Calculations on a neutral As atom on N's site in clean (0001) face of AlN in the (2×2) aluminum-adatom phase (1.00 nm² surface cell) with HSE06-D3(BJ)//r2SCAN+rVV10 (remark: includes a rearrangement of the surface; its k-points omit Γ, so the gap may be too wide) yield a calculated band gap of the slab with surface states, As at the sixth atomic layer of 1.85 eV, a highest occupied level of the slab (with As in the sixth atomic layer, relative to vacuum) of -4.62 eV and a lowest unoccupied level of the slab (with As in the sixth atomic layer, relative to vacuum) of -2.77 eV. Calculations on the reaction Sb2(g) → Sb2* (adsorption of a growth species) on clean InP(001)-(2×4) mixed-dimer reconstruction (2.77 nm² surface cell) with HSE06-D3(BJ)//r2SCAN+rVV10 (remark: a bond of the slab itself opens; its k-points omit Γ, so the gap may be too wide) yield a calculated E_g of the thin slab (surface states included) before adsorption of 1.68 eV, a HOMO energy of the slab before adsorption vs. vacuum of -4.76 eV, a LUMO of the slab before adsorption vs. vacuum of -3.08 eV, a calculated E_g of the slab with the adsorbed molecule of 1.42 eV, a slab HOMO after adsorption w.r.t. the vacuum level of -4.68 eV and a bottom of the unoccupied states of the slab with the molecule adsorbed, relative to the vacuum level of -3.25 eV. With HSE06-D3(BJ)//r2SCAN+rVV10, we obtain for the etch step (*Ge)SiH2Cl + HF(g) → *GeH + SiH2ClF(g) (HF breaking the last Si-Ge back bond) on H-terminated Ge(111) (one H per surface Ge atom) (1.25 nm² supercell) (remark: its k-points omit Γ, so the gap may be too wide) a calculated gap between the highest occupied and lowest unoccupied levels of the thin slab before reaction, including surface states of 1.82 eV, a vacuum-referenced highest occupied eigenvalue of the slab prior to the step of -5.01 eV, a pre-reaction lowest unoccupied energy level of the slab with respect to vacuum of -3.19 eV, a calculated electronic gap of the thin slab model at the TS geometry, counting surface states of 1.83 eV, a calculated E_LUMO − E_HOMO of the reacted thin slab (surface states counted, any gas product removed) of 1.82 eV and a vacuum-referenced energy of the slab's highest occupied state after reaction and desorption of any volatile product of -4.87 eV. Calculations on the reaction O-Zr(NEtMe)3* + NH2 → O-Zr(NEtMe)2(NMeCHMe)* + NH3 (hydrogen abstraction by a radical; following O-H* + Zr(NEtMe)4 → O-Zr(NEtMe)3* + HNEtMe; the grafted Zr is bonded to one O and one OH of the surface) on α-cristobalite SiO2(101) at a hydroxyl coverage of 4.9 nm⁻² (one OH per silanol Si) (1.63 nm² surface cell) with HSE06-D3(BJ)//r2SCAN+rVV10 yield a calculated gap between the highest occupied and lowest unoccupied levels of the unreacted thin slab (surface states included) of 4.36 eV, a position of the slab's highest filled level on the vacuum scale prior to the reaction step of -5.38 eV, a lowest unoccupied energy level of the starting slab with respect to vacuum of -1.03 eV, a calculated electronic gap of the thin slab model with its surface states following the reaction and release of any volatile product of 2.41 eV, an E_HOMO − E_vac of the slab after the reaction step with any gaseous product removed of -3.62 eV and a lowest unoccupied eigenvalue of the final-state slab (E_vac = 0, any gas-phase product removed) of -1.22 eV.